Calculated properties

formula & space group & system & functional & remark & result \\
\hline
monoclinic SnHgCu2Se3S & Cm, No. 8 & - & HSE06 & - & calculated bandgap 0.43 eV \\
BaCdCl4 & P4/nbm & - & r2SCAN+rVV10 & - & density ρ 3.74 g/cm3; energy relative to competing phases 32 meV atom⁻¹; cohesive energy of the solid 3.66 eV/atom \\
monoclinic Cs4Sb2O5 & Cm, No. 8 & - & HSE06+D3 & - & net spin moment 0.00 Bohr magnetons per atom \\
Bi7GaSb8O32 & C2 & - & r2SCAN & - & net spin moment 0.00 Bohr magnetons per atom \\
orthorhombic magnesium orthovanadate & Cmce, No. 64 & (110) surface plane & r2SCAN+rVV10 & - & specific surface energy 1.21 J/m² \\
Mg7Cd24BeTe32 & Fmm2 & (113) surface & r2SCAN & - & specific surface energy 0.43 J/m² \\
hexagonal Al3PdSc3Si2 & P-62m, No. 189 & - & r2SCAN+rVV10 & - & net spin moment 0.00 Bohr magnetons per atom \\
tetragonal TaTiN2 & P4/mmm, No. 123 & - & r2SCAN & - & density ρ 10.56 g/cm3; energy relative to competing phases 154 meV atom⁻¹; cohesive energy of the solid 7.05 eV/atom; Fermi-level density of states 0.42 per eV per atom \\
tetragonal PdTiZr & P4/nmm, No. 129 & - & r2SCAN & - & Wulff-averaged surface energy 1.84 J/m²; equilibrium crystal shape (ECS) flatness 1.06; Wulff shape elongation 1; Wadell sphericity of the Wulff polyhedron 0.96; formation energy at a particle size of 5 nm -0.193 eV/atom \\
tetragonal Nd2BaS4 & I-42d, No. 122 & - & r2SCAN+rVV10 & - & mean atomic volume 24.4 Å³ per atom \\
monoclinic Zn16Si16Sb31O & C2, No. 5 & (001) surface plane & r2SCAN & - & specific surface energy 0.61 J/m² \\
monoclinic Nb15SrN20 & Cm, No. 8 & - & r2SCAN & - & mean atomic volume 11.7 Å³ per atom \\
tetragonal Ta2Hf & I4/mmm, No. 139 & - & r2SCAN & - & mean atomic volume 19.5 Å³ per atom \\
trigonal PtRb2C2 & P-3m1, No. 164 & - & r2SCAN & no self-trapped carrier was found & E_ST(h⁺) 0.00 eV \\
orthorhombic AlCoFe2 & Immm, No. 71 & (112) surface plane & r2SCAN & - & meta-GGA (r2SCAN) adsorption energy for *O -0.99 eV; meta-GGA (r2SCAN) adsorption energy for *C 1.75 eV; r2SCAN adsorption energy of C relative to that of O 2.733 eV \\
monoclinic TiCr2Se4 & C2/m, No. 12 & - & r2SCAN & - & shear modulus of elasticity 44 GPa; elastic modulus 110 GPa \\
orthorhombic Pb3TlSe4 & Cmmm, No. 65 & (010) surface plane & r2SCAN+rVV10 & - & specific surface energy 0.37 J/m² \\
HfRuBi & F-43m & (111) surface & r2SCAN & - & specific surface energy 1.34 J/m² \\
Ruddlesden–Popper Zr2Ba3O7 & - & - & the study of doping limits (r2SCAN, against HSE06's band edges) & - & depth of the n-type pinning level below the bottom of the conduction band -0.41 eV; p-type Fermi level limit above E_v 1.00 eV \\
hexagonal OsScGe & P-62m, No. 189 & - & r2SCAN & - & shear modulus of elasticity 100 GPa; elastic modulus 253 GPa \\
orthorhombic Sn2Sr5As6 & Pbam, No. 55 & - & the study of doping limits (r2SCAN, against HSE06's band edges) & - & depth of the n-type pinning level below the bottom of the conduction band -0.77 eV; p-type Fermi level limit above E_v -0.41 eV \\
orthorhombic InBiTe & Pnma, No. 62 & - & a search for surface states (r2SCAN+rVV10) & - & calculated energy depth to which empty surface states extend into the bandgap 0.00 eV; calculated band gap narrowing due to occupied surface states 0.00 eV; calculated combined extension of occupied and unoccupied surface states into the gap 0.00 eV \\
Li7Ni5V6O24 & P-1 & - & r2SCAN+U & - & mean atomic volume 9.8 Å³ per atom \\
tetragonal InCdAgS3 & I-42d, No. 122 & - & r2SCAN & - & net spin moment 0.00 Bohr magnetons per atom \\